amorphous HfO2 with 6.7 OH/nm², HfCl4 adsorbed on a full inhibitor layer of pinacolborane (bound by HBpin + H* → BC6H12O2* + H2; 3.3 per nm²), less one molecule per cell,, A = 1.19 nm² per cell | r2SCAN+rVV10 (remark: it binds more strongly between the inhibitors; one patch of a glass that a learned potential made) | smallest separation between an Hf atom of the molecule and an H atom of an inhibitor 3.18 angstrom | precursor Hf height above the top non-hydrogen atom of the undisturbed layer -1.1 angstrom | net molecular charge in the adsorbed state (Bader partitioning) 0.01 e
bare TiN(100), (1,3-cyclohexadiene)(p-cymene)ruthenium adsorbed on a full inhibitor layer of aniline (bound by aniline → C6H6N* + ½ H2; 4.5 per nm²), less one molecule per cell,, 1.78 nm² cell, gas at 10 Pa | transition-state theory on r2SCAN+rVV10 (remark: not checked against measurements; its electronic state is in doubt; with estimated vibrations) | log₁₀ of the equilibrium fractional surface coverage of the undissociated molecule at 250 °C, reactions excluded -6.8